First-principles data

r²SCAN gives YRu2P2 in I4/mmm an enthalpy of formation of -1.14 eV atom⁻¹.
HSE06 gives Au2ZnGeS4 in I-42m an enthalpy of formation of -0.28 eV atom⁻¹.
PBEsol+D3 gives BaSrAl3GaO8 in P3 (remark: doubtful: it includes the strain energy of another functional's geometry) an enthalpy of formation of -2.97 eV atom⁻¹.
PBEsol gives CsRb2Ir3S6 in Cm (+2% biaxial strain in the (001) plane) (remark: without LO-TO splitting) a highest optical phonon frequency at Γ of 363 1/cm.